Simulation summary

| Compound | Symmetry | Case | Functional | Result |
|---|---|---|---|---|
| Fe2La3B2N3 | I4/mmm, no. 139 | - | HSE | net moment 0.36 μB per atom |
| hafnium pentatelluride (HfTe5) | - | neutral tellurium vacancy (V(Te)) (site 3 of 5) in a sheet, Hf-rich limit, 30-atom supercell | HSE | defect formation energy 0.54 eV |